Computed values

## Zn4CdS3Se2 (R3m)
WC results
remark: doubtful: it includes the strain energy of another functional's geometry
formation energy from the elements: -0.68 eV/atom

## Bi2SrO4 (C2/m)
r2SCAN+D3(BJ) results
shortest Bi–neighbor distance in the first coordination shell: 2.009 angstrom
maximum first-shell bond length around bismuth: 2.277 angstrom

## 2H-ZnS, +4.5% shear, axes [1-100] and [0001]
DFT (LDA) results
energy difference ΔE with respect to the unstrained lattice: 3.601 meV atom⁻¹
shear stress τ: 1.368 GPa

## AlB2N3 (P63mc), -0.5% biaxial strain in the (0001) plane
DFT (r2SCAN) results
energy difference ΔE with respect to the unstrained lattice: 0.959 meV atom⁻¹
half-trace of the in-plane stress tensor (compression negative): -3.644 GPa